{"formula": "tetragonal CoPd₁₂Au₃ intermetallic", "sg": "P4/mmm, tetragonal", "xc": "r2SCAN", "average Bader charge of Co [e]": 0.62, "average Bader charge of Pd [e]": -0.01, "average Bader charge of Au [e]": -0.16}
{"formula": "cubic VCo₂Zn intermetallic", "sg": "Fm3̄m, cubic", "xc": "r2SCAN", "spectral reflectance R(λ) at 450 nm [%]": 67, "spectral reflectance R(λ) at 550 nm [%]": 60, "spectral reflectance R(λ) at 633 nm [%]": 57, "spectral reflectance R(λ) at 650 nm [%]": 57}